Computed values

Formula, Symmetry, Case, Theory, Remark, Result
CClLa₂N₃, No. 65, for T = 600 K, DFT-r2SCAN, -, median lifetime (heat carriers along the best direction) 2.6 ps
Rb2K2IrO4, C2/m, -, DFT-r2SCAN, -, field gradient Vzz (Ir) 54.5 ×10²¹ V/m²; field gradient's asymmetry (Ir) 0.01; quadrupole coupling size (Ir) 1075 MHz; highest NQR line (Ir) 537 MHz
gold niobium fluoride AuNbF₁₀, No. 2, 197Au Mössbauer spectrum, r²SCAN+rVV10, -, quadrupole splitting (Au) -1.65 mm/s; field gradient Vzz (Au) -15.3 ×10²¹ V/m²; field gradient's asymmetry (Au) 0.26
intermetallic Co₂Ir, No. 71, -, DFT-r2SCAN, -, quadrupole coupling size (Ir) 173 MHz; highest NQR line (Ir) 89.8 MHz
Ca3Ni4Sn4, I-43m, -, DFT-r2SCAN, -, elastic constant (C44) 39.6 GPa
As₂Ba₂Ge, No. 14, -, r²SCAN + spin-orbit coupling, "The undoped crystal's own electrons and holes change the coefficient by 10 μV/K or more up to 10¹⁸ per cm³ at 600 K and up to 10¹⁹ at 900 K, and the second set's often at heavier doping and lower temperature too. Those values, of which some even have their sign reversed, hang on the gap, and on giving electrons and holes the same relaxation time. r2SCAN usually makes a gap too narrow. HSE06 gives these bands a gap of 0.91 eV", undoped conductivity over relaxation time (300 K) 5.8e-06 ×10¹⁸ per Ω m s
BaTi5O11, P21/c, "Mn on Ti's site, site 4e at 0.49 0.17 0.07", DFT-HSE06, further charges may be stable, transition level above valence band (+2/+1) 0.42 eV; transition level below conduction band (+2/+1) 3.95 eV; transition level above valence band (+1/0) 0.78 eV; transition level below conduction band (+1/0) 3.59 eV; transition level above valence band (0/-1) 2.54 eV; transition level below conduction band (0/-1) 1.83 eV
yttrium zirconium oxide Y₆ZrO₁₂, No. 148, -, DFT-r2SCAN, -, energy above hull 76 meV/atom; cohesive energy 6.98 eV/atom
zinc blende Ge₀.₅Si₀.₅, -, point defect La_Ge, DFT-HSE06, -, transition level above valence band (+1/0) 0.30 eV; transition level below conduction band (+1/0) 0.79 eV; transition level above valence band (0/-1) 0.40 eV; transition level below conduction band (0/-1) 0.70 eV
lutetium iridium silicide Lu₅Ir₄Si₁₀, No. 127, 193Ir Mössbauer spectrum, DFT-r2SCAN, -, quadrupole splitting (Ir) -1.39 mm/s; field gradient Vzz (Ir) -8.75 ×10²¹ V/m²; field gradient's asymmetry (Ir) 0.44
barium cadmium iridium oxide Ba₃CdIrO₆, No. 167, -, DFT-r2SCAN, -, field gradient Vzz (Ir) -27.2 ×10²¹ V/m²; field gradient's asymmetry (Ir) 0.23; quadrupole coupling size (Ir) 537 MHz; highest NQR line (Ir) 271 MHz
RuIrGe2, Pmc21, 193Ir Mössbauer spectrum, DFT-r2SCAN, -, quadrupole splitting (Ir) 3.15 mm/s; field gradient Vzz (Ir) 19.5 ×10²¹ V/m²; field gradient's asymmetry (Ir) 0.55
As₂La₄O₄S₅, No. 1, -, r²SCAN + spin-orbit coupling, -, "undoped conductivity over relaxation time (best conducting, 900 K) 7.3e-05 ×10¹⁸ per Ω m s; undoped conductivity over relaxation time (second, 900 K) 1.3e-05 ×10¹⁸ per Ω m s; undoped conductivity over relaxation time (third, 900 K) 3.2e-06 ×10¹⁸ per Ω m s"
Rb3K2UO6, C2/m, -, r²SCAN shifted to the HSE06 gap, -, computed onset above band gap 0.02 eV; direct absorption at 589 nm 0.00 per μm; efficiency of an ideal solar cell 0.5 μm thick by direct absorption 19.9 %
strontium manganese gallium telluride Sr₂MnGaTe₅, No. 36, -, r²SCAN+rVV10, -, "rms displacement at 298 K (Sr, a) 0.109 Å; rms displacement at 298 K (Sr, b) 0.144 Å; rms displacement at 298 K (Sr, c) 0.147 Å; rms displacement at 298 K (Mn, a) 0.127 Å; rms displacement at 298 K (Mn, b) 0.145 Å; rms displacement at 298 K (Mn, c) 0.133 Å"
cesium plutonium gold antimonide CsPuAu₂Sb₂, No. 164, 121Sb Mössbauer spectrum, r²SCAN+rVV10, -, isomer shift against InSb (Sb) 0.96 mm/s; quadrupole coupling (Sb) 10.94 mm/s; field gradient Vzz (Sb) -25.0 ×10²¹ V/m²; field gradient's asymmetry (Sb) 0.05